Within PBEsol on HSE06 geometries, substitutional C on the N site complexed with antisite N on the O sublattice in sinoite (disilicon dinitride oxide) (charge -1, spin 1/2, about C1 symmetry) is found to have a total carbon spin population of 0.65 electrons, a total nitrogen spin population of 0.23 electrons, a total oxygen spin population of 0.05 electrons and a total silicon spin population of 0.07 electrons.
Within r²SCAN on HSE06 geometries, a substitutional Ge impurity complexed with a substitutional N impurity in carbon (C) (space group Fd$\bar{3}$m) (charge 0, spin 1/2, about Cs symmetry) is found to have a total carbon spin population of 0.82 electrons, a total germanium spin population of 0.00 electrons and a total nitrogen spin population of 0.18 electrons.
Within DD-PBE0 on HSE06 geometries, antisite C on the Si sublattice complexed with a native C interstitial in 4H-silicon carbide (4H polytype, charge -1, spin 1/2, on the quasi-cubic site of Si, about Cs symmetry) is found to have a total carbon spin population of 0.77 electrons and a total silicon spin population of 0.23 electrons.